Computed values

Calculations on Cs₂HPO₄·2H₂O (P2₁/c) with HSE06 hybrid DFT yield a computed band gap Eg of 6.53 eV.